Simulation summary

formula  symmetry  functional  ratio of absorption cross-section to particle volume for a small sphere suspended in water at wavelengths of 400 to 700 nm [μm²/μm³]  ratio of absorption cross-section to particle volume for a small sphere suspended in water at wavelengths of 700 to 1350 nm [μm²/μm³]
Ca3Sr2Si7  P-62m  DFT (r2SCAN)  9.9  7.5